DFT results

crystal  symmetry  system  functional  calculated band gap E_g [eV]
W2MoGe3Si3  I4mm  biaxial ε_∥ = +2%, (001) plane  DFT-LDA  0.00